Computed values

At the r²SCAN level, La₆Co₂In [C2/m] shows a shortest La–Co distance of 2.32 Å and a shortest La–In distance of 3.46 Å.
At the r²SCAN level, BaTiF₆ [R3̄] shows a shortest Ti–F distance of 1.87 Å and a shortest Ba–F distance of 2.64 Å.